compound	case	method	remark	result
bare Ir(111)	reaction SiHMe3 → SiMe3* + H* (dissociative adsorption), 1.02 nm² cell	r2SCAN+rVV10	-	zero-point energy correction to the reaction energy from the separated reactants to the product -0.05 eV
Cl-terminated Si(100)-(2×1), one Cl per dimer atom	etch step Cl(g) → Cl (on the site's own Si), with the surface's Ge-Si (the named bond) parted (the first reaction of Cl• near the Si-Ge back bond of (*Ge)(*Si)SiCl2; once the site has reacted with 1 Cl2; Ge in place of one of the site's Si neighbours), A = 1.18 nm² per surface cell	r2SCAN+rVV10	includes the strain of a crowded layer; the path was followed in a higher electronic state; without the halogen atom's spin-orbit coupling	zero-point energy correction to the reaction energy, from separated reactants to product 0.05 eV
otherwise clean 1 ML Ge/Si(001)-(2×1)	reaction SiHCl2* → SiHCl* + Cl* (decomposition of an adsorbed fragment; the group's Cl moves to a surface Ge atom that is three or more bonds from its site, and its Si atom bonds to a surface Ge atom that is two bonds from its site) at the two atoms of one dimer (Ge-SiHCl2 and Ge-H), lateral cell area of 2.36 nm²	r2SCAN+rVV10	a state with two lone dangling bonds may have a lower, spin-polarized form	ZPE correction to the reaction energy 0.00 eV
hydroxylated wurtzite ZnO(0001) with 5.6 bridging OH/nm²	reaction O-H* + ZnEt2 → O-ZnEt* + C2H6 (first ligand exchange), lateral cell area of 1.08 nm²	r2SCAN+rVV10	other bonds change too; the polar slab has an unscreened field	ZPE contribution to the overall reaction energy, with reactants and products both at infinite separation 0.01 eV
4H-SiC(0001), with one H on each top Si atom	etch step F2(g) → F (on the site's neighbour H) + F (on the site's own Si), with the surface's Si-H parted, which frees HF (the first reaction of F2 near the Si-C back bond of (*C)3SiH), 0.98 nm² cell	r2SCAN+rVV10	on the hexagonally stacked one of this polytype's two terraces	ZPE correction to the reaction energy (separated reactants → product) 0.09 eV
Ru(0001) with its terrace covered by 4.0 F per nm²	etch step *RuO2 + *F → RuO2F(g) (the Ru is an adatom, and takes F from the terrace), A = 1.01 nm² per surface cell	r2SCAN+rVV10	the open-shell product is less sure	ZPE correction to the reaction energy toward the non-interacting products -0.02 eV
anatase TiO2(001) hydroxylated to 4.7 terminal OH per nm²	etch step *Ti + *OH + HF(g) + NH3(g) → *Ti-F + H2O(g) + NH3(g) (HF turning OH into H2O, with NH3 as the proton's relay), A = 1.28 nm² per surface cell	r2SCAN+rVV10	-	ZPE(separated products) − ZPE(separated reactants) 0.01 eV
amorphous Si3N4 with 4.3 F and 4.3 NH per nm²	etch step (*N)SiF3 + H(g) → *N• + SiHF3(g) (H• breaking the last Si-N back bond, from the Si side; once the site has reacted with 2 HF), at a site with one Si that starts bonded to F at 1.57, F at 1.58, F at 1.58 and N at 1.67 Å, whose 1.67 Å bond breaks, 1.16 nm² cell	r2SCAN+rVV10	its edge-sharing tetrahedra may be unusually reactive; one patch of a glass that a learned potential made; one site of one small amorphous model; the surface is metastable, as it has a lower form	zero-point vibrational energy (ZPVE) correction to the reaction energy, with reactants and products at infinite separation 0.14 eV
hydroxylated α-Al2O3(0001), with 15.3 bridging OH per nm²	reaction OH* + CF3COOH → O2CCF3* + H2O (surface group's replacement), 1.37 nm² cell	r2SCAN+rVV10	-	ZPE contribution to the overall reaction energy, with reactants and products both at infinite separation -0.12 eV
bare monoclinic HfO2(-111)	etch step SF6(g) → 3 F (each on 1 Hf) + SF3 (near the surface, with no covalent bond to it), where the SF3 is held as a cation (SF6 breaking its S-F bond), 1.31 nm² cell	r2SCAN+rVV10	the path was followed in a higher electronic state	zero-point energy correction to the reaction energy, from separated reactants to product -0.14 eV
amorphous Y2Si2O7	reaction Y-O + HF → Y-F + H-O of one molecule with one Y-O bond, at one 2.26 Å bond picked for a low transition state and for a low product, with the attacked Y bonded to 8 O, and the leaving O to 1 Si and 2 Y at angles of 98° and 141° to the bond	r2SCAN+rVV10	a learned potential made the glass; other bonds change too; the molecule falls apart with no barrier; the attacked bond doesn't fully break	reaction-energy zero-point correction ΔZPE (free gas and pristine glass as reference) 0.10 eV
amorphous-phase InGaZnO4	reaction In-O + H2O → In-OH + H-O of one molecule with one In-O bond, for one 2.19 Å bond chosen as representative, with 6 O around the In under attack and 4 In around the leaving O, at 108°, 112° and 139° to the bond	r2SCAN+rVV10	a learned potential made the glass; other bonds change too; the attacked bond doesn't fully break	reaction-energy zero-point correction ΔZPE (free gas and pristine glass as reference) 0.15 eV